Simulation summary

N dangling bond (backed by two Si) with added F near the interface of Si$_3$N$_4$ on the polar faces of GaN, Si$_3$N$_4$/GaN interface #2 (N-polar, (000$\bar{1}$)), 1.8 Å on the amorphous Si$_3$N$_4$ side by HSE06 (remark: one site in one model; the site was built around H, so may be tight; a lower structure may be missing; the passivant doesn't stay bonded at the defect; the defect moves or rebonds away from this site; not checked against measurements) → fluorine binding energy relative to the interstitial 4.7 Å inside amorphous Si$_3$N$_4$, with the Fermi level at the middle of the GaN band gap (positive if bound) 0.59 eV, E$_{bind}$(F) referenced to F interstitial 4.7 Å deep in a-Si$_3$N$_4$, E$_F$ = E$_C$ of GaN, positive for binding 0.41 eV